Calculated properties

formula  case  theory  remark  result
hydrolytic cleavage by liquid water of the Si–N bond in Si(OSiH<sub>3</sub>)<sub>3</sub>-NHSiH<sub>3</sub> (a molecular model of SiO_xN_y)  3 further explicit waters, in pure water, associative path  r2SCAN-D4/SMD//B3LYP-D4  this method missed its lab check  Gibbs energy of the fourth transition state relative to the separated reactants (Si-N breaks, 25 °C) 22.6 kJ/mol; Gibbs energy of the product complex relative to the separated reactants (25 °C) -9.9 kJ/mol
amorphous Ga-Zn-O with Ga:Zn = 5:1  O atom (bonded to 4 Ga; 3.12 Å from the defect) at an O vacancy (charge 0; the missing O was bonded to 2 Ga and 1 Zn; nearest metals Ga at 1.6 Å, Ga at 1.8 Å, Zn at 2.5 Å, Ga at 3.0 Å and Ga at 3.3 Å)  r²SCAN  not checked against measurements; a learned potential made the glass; with the core hole its sign may differ  initial-state O 1s binding-energy shift (relative to its element's mean in the defect-free film) -0.24 eV; initial-state O 1s binding-energy shift (relative to the same atom without the defect) -0.11 eV
gaseous BCl2(NMe2)⁺  doublet, cation of: dichloro(dimethylamino)borane  ωB97X-D3(BJ)  -  zero-point energy 2.412 eV
amorphous InGaZnO4 of low density (5.53 g/cm³)  Ga atom (neighbours O at 1.84, 1.88 and 1.88 Å; H at 1.58 Å; nearest metal Zn at 2.91 Å; 1.58 Å from the defect) at an O vacancy holding two H (charge 0; as two H on metals; the missing O was bonded to 1 In and 2 Ga; nearest metals Ga at 1.6 Å, In at 2.2 Å, Ga at 2.5 Å, Zn at 2.9 Å and Ga at 3.6 Å)  r²SCAN  not checked against measurements; a learned potential made the glass; with the core hole its sign may differ  initial-state Ga 1s binding-energy shift (relative to its element's mean in the defect-free film) 0.13 eV; initial-state Ga 1s binding-energy shift (relative to the same atom without the defect) 0.27 eV